DFT results

With optB88-vdW//rev-vdW-DF2, we obtain for CH₃NC(CH₃)NCH₂* → CH₃NC(CH₃)NCH* + H* on Ni(111) (remark: not checked against measurements) a reaction energy with each species adsorbed separately of 0.01 eV.
Calculations on a Zn atom (neighbours O at 1.91, 1.94 and 2.00 Å; H at 1.71 Å; nearest metal Ga at 2.86 Å; 1.71 Å from the defect) at an O vacancy holding two H (charge +2; as one H on metal and a hydroxyl; the missing O was bonded to 1 Ga and 3 Zn; nearest metals Zn at 1.8 Å, Zn at 1.9 Å, Zn at 2.1 Å, Ga at 2.4 Å and In at 3.4 Å) in a-InGaZnO (In:Ga:Zn = 1:2:1) with HSE06 on r2SCAN geometries (remark: such values missed their lab check; a learned potential made the glass) yield a C_Q(⁶⁷Zn) of -17.6 MHz and a η_Q of 0.78.
Calculations on the Hf interstitial (Hfᵢ) in diamond cubic silicon (net spin 3 μB at charge +1 and 2 μB at charge 0) with HSE06 (remark: the spin is unsure; such values missed their lab check) yield an emission FWHM at 0 K for electron capture in charge state +1 of 0.09 eV and a free-to-bound emission linewidth at 0 K (hole capture in charge state 0) of 0.10 eV.
With ωB97M-V without VV10//ωB97X-D3(BJ), we obtain for gaseous MoCl2(CO)3 (name: tricarbonyldichloromolybdenum) (remark: a ground state's spin is unsure) an electric dipole moment of 1.71 D.
With rev-vdW-DF2, we obtain for the reaction Mo(C2H4)F5* → MoF5* + C2H4* on Mo(110) a length of the breaking Mo-C bond in the transition state of 3.19 Å, a ν_imag of the transition state (magnitude, slab frozen) of 48 cm^-1, a total net Bader charge of the adsorbed species in the TS geometry of -2.05 e and an E_ZPE(TS) − E_ZPE(IS) of -0.01 eV.
With HSE06//r2SCAN+rVV10, we obtain for fluorinated cubic bixbyite In₂O₃(111) (initial bridging F density 3.4 nm⁻²) at an adsorbed HF coverage of 3.4 nm⁻² (1.78 nm² cell) (remark: a rebuilt layer, which a real surface needn't reach) a ΔE_vac vs. the unmodified surface (referenced to the potential deep in the slab) of 0.22 eV.
With ωB97M-V//ωB97X-D3(BJ), we obtain for gaseous BiCl2 (name: bismuth dichloride) a Bi 6p character of the vertically ionized orbital of 80 %, a Cl 3p character of the vertically ionized orbital of 18 % and an rms radius of the orbital vacated by ionization without geometry relaxation of 1.9 Å.
With HSE06, we obtain for an O vacancy with added F near the interface of amorphous HfO2 on amorphous InGaZn4O7 (5.4 Å into the amorphous HfO2 from interface 1) (remark: one site in one model; shallow levels aren't counted) a most stable charge state over the full E_F range of the a-InGaZn₄O₇ bandgap of 1 e.
With HSE06+D3(BJ)//r2SCAN+rVV10, we obtain for an adsorbed tantalum cluster of 6 atoms on single-layer MoS₂ (unreacted with the surface) (remark: the same calculation in r2SCAN+rVV10 missed its lab check; rests on an intact structure that is metastable against reacting with the surface; the program warned about an electronic state) an energy of the heaped or upright form less the flat-lying form of -2.17 eV.
With RPBE//r2SCAN+rVV10, we obtain for the clean p(2×2)-reconstructed Ge(100) surface with asymmetric (buckled) dimers after uptake of 1.6 Cl atoms/nm² (1.28 nm² cell) (remark: r2SCAN+rVV10 missed its lab check on level shifts) a ΔE_vac vs. the unmodified surface (referenced to the potential deep in the slab) of 0.53 eV.
With binary-encounter-Bethe (BEB) theory on Hartree-Fock orbitals with an ωB97M-V threshold, we obtain for gaseous Hf(NMe2)3(OiPr) (name: tris(dimethylamido)(isopropoxo)hafnium) (remark: not checked against measurements; Hartree-Fock's electronic state may differ from DFT's) an electron-impact total ionization cross section (TICS) at 50 eV of 33.9 Å², an electron-impact total ionization cross section (TICS) at 70 eV of 36.4 Å², an electron-impact total ionization cross section (TICS) at 100 eV of 35.8 Å², an electron-impact total ionization cross section (TICS) at 200 eV of 28.8 Å², an electron-impact total ionization cross section (TICS) at 500 eV of 17.0 Å² and an electron-impact total ionization cross section (TICS) at 1000 eV of 10.3 Å².
Calculations on the process CuO(g) + e⁻ → Cu(g) + O⁺(g) + 2e⁻ with r2SCAN-D4//ωB97X-D3(BJ) (remark: not checked against measurements) yield a thermodynamic threshold energy at 0 K of 16.85 eV.